Computed values

compound & symmetry & functional & compression modulus [GPa] \\
\hline
Ce2ZrO6 & P21/m & r2SCAN & 169 \\